Simulation summary

SrGdCrO$_4$ (space group I4mm) by r²SCAN+SOC -> orbital moments (spins along [1 −1 0], Gd) 0.017 μB, orbital moments (spins along c, Gd) 0.015 μB
Co$_3$Ni (space group Cmmm) by r²SCAN+SOC -> orbital moments (spins along c, Ni) 0.037 μB
Ti$_4$FeRu (space group Amm2) by r²SCAN+SOC -> orbital moments (spins along c, Fe) 0.024 μB, orbital moments (spins along b, Fe) 0.023 μB
CuCrZrS$_4$ (space group Imma) by r²SCAN+SOC -> orbital moments (spins along b, Cr) -0.016 μB, orbital moments (spins along c, Cr) -0.018 μB
Y$_2$CoNiZn (space group Imm2) by r²SCAN+SOC -> orbital moments (spins along [0 −0.08 1], Y) -0.005 μB, orbital moments (spins along [0 −0.08 1], Co) 0.065 μB, orbital moments (spins along [0 −0.08 1], Ni) 0.012 μB, orbital moments (spins along [0 1 0.19], Y) -0.002 μB, orbital moments (spins along [0 1 0.19], Co) 0.069 μB, orbital moments (spins along [0 1 0.19], Ni) 0.023 μB
LaMnNi$_4$ (space group P$\bar{6}$m2) by r²SCAN+SOC -> orbital moments (spins along c, La) -0.013 μB, orbital moments (spins along c, Mn) 0.003 μB, orbital moments (spins along a, La) -0.007 μB, orbital moments (spins along a, Mn) 0.012 μB
MnNiPt$_6$ (space group P4/mmm) by r²SCAN+SOC -> orbital moments (spins along c, Mn) 0.035 μB, orbital moments (spins along b, Mn) 0.039 μB, orbital moments (spins along b, Ni) 0.039 μB
Fe$_3$NiP$_4$ (space group Pm) by r²SCAN+SOC -> orbital moments (spins along b, Ni) 0.000 μB, orbital moments (spins along [−0.04 0 1], Ni) 0.003 μB